DFT results

Task: estimate the one-shot HSE06 on r2SCAN+rVV10 orbitals and geometries result for a free-standing (100) film of 6 cation layers cut from antipolar orthorhombic (Pbca) Hf0.5Zr0.5O2 (indexed on a 10.0 × 5.2 × 5.1 Å cell, Hf and Zr in alternate planes, with 4 H2O taken up on each face per 27 Å² cell) (remark: the same calculation in r2SCAN+rVV10 missed its lab check; the bare film is only metastable).
Answer: [E(slab + n H2O) − E(bare slab) − n E(H2O)]/n -1.026 eV

Q: What does r2SCAN+rVV10 give for an unsupported 8-cation-layer (011) slab cleaved from ferroelectric o-HfO2 (Pca21) (polar c axis, 37 Å² surface cell with 2 H2O adsorbed per face and 1 H⁺ moved from the P+ face to the P− face) (remark: not checked against measurements; the bare film is only metastable)?
A: The total adsorption energy E_ads of H2O per cell, referenced to the clean film (negative = exothermic) is -8.016 eV.